Computed values

orthorhombic HfV2Se4 [Imma] | r2SCAN (remark: doubtful: it includes the strain energy of another functional's geometry) | formation energy from the elements -1.08 eV per atom
HfTaNb4N6 [P-6m2] | r2SCAN | theoretical energy gap 0.00 eV